Calculated properties

| compound | system | functional | mean distance to the nearest neighbour [Å] | height between the outermost atoms [Å] | distance from a replaced site to the nearest atom of the rest of the film [Å] |
|---|---|---|---|---|---|
| ordered Sc₀.₅In₀.₅N | thin film exposing the (112̄0) face, slab thickness ca. 8 Å, Miller indices {110} in the underlying cubic lattice, Sb substitution at the outermost N positions | PBEsol | 2.326 | 9.712 | 2.766 |